With r²SCAN with HSE06 band edges, we obtain for Ta_Pb in macedonite (PbTiO3) (in the growth that favours it most, with chemical potentials relative to the elements of -4.48 eV for Ta and 0 eV for Pb) (remark: not checked against measurements) a formation energy in the +3 charge state with the Fermi level at the valence band maximum of -3.18 eV and an E_form (E_F at midgap) of 1.41 eV.
With r²SCAN+rVV10, we obtain for Y-doped ferroelectric HfO2 (Pca21, 6.25% cation substitution, 1.56% of O sites vacant for charge compensation) with dopants filling adjacent (001) cation planes one after another (stress-free, Hf30Y2O63 cell) a cell volume divided by the number of cation sites of 33.44 Å³ and a ⟨δ_polar⟩ of the anions from fluorite sites of 0.279 Å.
With rev-vdW-DF2//r²SCAN+rVV10, we obtain for the reaction triazole → C2H3N3* (with its ring open; triazole = 1,2,4-triazole) on clean W(110) (1.13 nm² cell) (remark: r2SCAN+rVV10 missed its lab check on barriers) an E_TS − E_IS, with the adsorbed state as initial state (IS) of 0.22 eV and a transition-state level, with the zero of energy at the separated reactants of -1.96 eV.
Calculations on BC adsorbed on Si-terminated NbSi2(10-12) with rev-vdW-DF2 yield a q_ads (Bader) of -2.05 e, a ΔWF on adsorption, 1.53 nm² per adsorbate of -0.03 eV and a largest harmonic frequency of the adsorbed species of 1262 1/cm.
Calculations on the removal of one surface atom as H2O(g) on initially bare α-Al2O3(0001), after adsorbing 2.9 HBr per nm² (1.37 nm² cell) with RPBE//r²SCAN+rVV10 (remark: not checked against measurements; an upper bound) yield an E_rem, lowest value among the sites found, any ligands sourced from the surface of 1.65 eV.
Calculations on MoCl5 adsorbed on a full inhibitor layer of aniline (bound by aniline → aniline*; 1.8 per nm²) on clean Pt(111) (1.67 nm² cell) with r²SCAN+rVV10 yield a minimum Cl(molecule)–H(inhibitor) distance of 2.23 Å, a minimum Mo(molecule)–N(inhibitor) distance of 2.30 Å, a vertical distance of the precursor's Mo above the undisturbed layer's highest heavy atom of 1.9 Å and a Bader charge of the adsorbate of -0.92 e.
Calculations on polar orthorhombic (Pca21) HfO2 with Sr on 3.12% of the cation sites and compensating vacancies on 1.56% of the O sites (stress-free, one quasi-random Hf31SrO63 cell, uniform polarization reversal with oxygen crossing the cation planes, through Pbcm) with r2SCAN (remark: not checked against measurements) yield a ferroelectric switching barrier of 173.5 meV per formula unit, a ΔE(reversed − initial), same dopant site occupancy of -0.1 meV per formula unit and a half of the polarisation reversal 2P_s along the c-axis of 67.1 μC/cm².
Calculations on the reaction Mo(CO)6 → Mo(CO)5* + CO* at a full inhibitor layer of butyl(dimethylamino)dimethylsilane (bound by SiMe2(nBu)(NMe2) → SiC8H20N* + ½ H2; 2.0 per nm²), less one molecule per cell, on clean Mo(110) (1.54 nm² cell, gas at 10 Pa) with transition-state theory on r²SCAN+rVV10 (remark: not checked against measurements; with estimated vibrations) yield a base-10 logarithm of the reverse rate coefficient in s⁻¹ at 250 °C of 9.1 and a log10 of the fraction of impinging molecules that react at 250 °C of 0.0.
Calculations on H2O/ScSi(010) (Sc/Si-terminated, axis convention c < a < b) with detailed balance with unit sticking on RPBE//rev-vdW-DF2 (remark: the same calculation in rev-vdW-DF2 missed its lab check on binding energies) yield a log10(k_des/s⁻¹) at 200 °C of 10.2, a log10(k_des/s⁻¹) at 300 °C of 10.9 and a log10(k_des/s⁻¹) at 400 °C of 11.5.
With RPBE//rev-vdW-DF2, we obtain for the reaction SiCl3CH2CHCH2* → SiCl2CH2CHCH2* + Cl* on Si-terminated NiSi2(111) an activation energy from the adsorbed reactant of 1.30 eV and a transition-state energy relative to the gas-phase reactant of 1.32 eV.
With scalar-relativistic r²SCAN, we obtain for an isolated Hg⁰–Hg⁰ atom pair (lowest electronic state found, spin-unrestricted) a ⟨S²⟩ value at R = 1.6 Å of 0.00, a ⟨S²⟩ value at R = 1.8 Å of 0.00, a ⟨S²⟩ value at R = 2 Å of 0.00, a ⟨S²⟩ value at R = 2.2 Å of 0.00, a ⟨S²⟩ value at R = 2.4 Å of 0.00 and a ⟨S²⟩ value at R = 2.6 Å of 0.00.
Calculations on a parallel bilayer of CdI2-type ZnCl2 on H-MoTe2 in AbA CaB stacking (sites lettered from the bottom, anions in capitals, strained to a common lattice) with optB86b-vdW (remark: not checked against measurements; sensitive to the choice of valence shells) yield an E − E(AbA BcA) of 10.38 meV per unit cell and an interlayer distance between facing atomic planes of 3.430 Å.
Calculations on gaseous Au(CO) (name: carbonylgold) with ωB97M-V//ωB97X-D3(BJ) yield an energy change of the cation on relaxation from the neutral geometry of -0.36 eV and a change in anion energy upon geometry optimization from the neutral structure of -0.42 eV.
Calculations on the gas-phase negative-ion formation process OF + e⁻ → F⁻ + O with B2GP-PLYP-D3(BJ)//ωB97X-D3(BJ) (remark: not checked against measurements) yield a thermodynamic threshold (T = 0 K) of -1.33 eV.
Calculations on [Hg(H2O)6]²⁺ + C6H4N3⁻ = [Hg(C6H5N3)(OH)(H2O)2]⁺ + 3 H2O (aqueous) (ligand, in any protonation state: benzotriazole) with ωB97M-V/SMD//B3LYP-D4 with no outer waters (remark: this method missed its lab check; the method's mean absolute error on like measurements is 8.1 log units) yield a log K for binding at 25 °C of 16.7 and a standard Gibbs energy of reaction (Δ_rG°) at 25 °C of -95.3 kJ/mol.
Calculations on a free-standing (101) slab of tetragonal (P42/nmc) ZrO2 with 5 cation layers (indexed on a 3.6 × 3.6 × 5.2 Å cell, with 1 NH3 taken up on each face per 45 Å² cell) with one-shot HSE06 on r²SCAN+rVV10 orbitals and geometries (remark: not checked against measurements; sensitive to the arrangement of H) yield an IE shift vs. bare film (from bulk E_v, avg. of both faces) of -1.44 eV.